Calculated properties

YAgSn2S4 (P2/m) by PBEsol (remark: doubtful) -> mean electron effective mass 0.33 electron masses
Al4O2Se3 (C2/m, #12) by r2SCAN -> density 4.257 g/cm³, mean distance to the nearest neighbour 2.083 Å, lattice constant a 11.98 Å, lattice constant b 3.482 Å, lattice constant c 8.690 Å, β of the conventional cell 125.8 °
BiCa4OP (I4mm, #107) by mBEEF -> volume 25 Å³ per atom
As2AuIn3Te2 (P-4m2, #115) by r2SCAN -> lowest optical phonon at the zone centre (negative if imaginary) 15.73 cm⁻¹
Ni2SbSn (P-6m2, #187) by PET-OMat-S (machine-learned potential) -> formation energy -0.3 eV per atom
HgS2Sn (R3m, #160) by HSE06 -> calculated band gap 1.2 eV
BiInNa2Te4 (P2/m, #10) by MACE-MPA-0 (machine-learned potential) -> formation energy -0.6 eV per atom
Ge3Pt2Si (P3m1, #156), fixed Sn2SiGe3 cell by PBEsol (remark: doubtful: a control may not isolate what it is meant to, or may not be quite as described) -> density of states within about 0.2 eV of the Fermi level 0.389 states/eV per atom
Cs2HgBr (Cmcm) by LDA (remark: without LO-TO splitting) -> highest zone-center phonon frequency 94 cm⁻¹
AlIn3Zn2Zr2 (Fmmm, #69) by r2SCAN+SOC (remark: doubtful: it includes the strain energy of another functional's geometry) -> formation energy -0.4 eV per atom
Na2Pd3Se4 (Fmmm, #69) by r2SCAN (remark: without LO-TO splitting) -> highest zone-center phonon frequency 260 cm⁻¹
Cs2H9Mg3Rb (R-3m, #166), -3% uniaxial deformation along [11-20] by HSE06 -> lowest optical phonon at the zone centre (negative if imaginary) 55.92 cm⁻¹